DFT results

We ran PET-MAD-S 1.6+D3(BJ) (machine-learned potential) on HfSn2O6 (P-31m) (remark: without LO-TO splitting) and found that its maximum zone-center phonon frequency (no LO-TO splitting) is 739 cm⁻¹.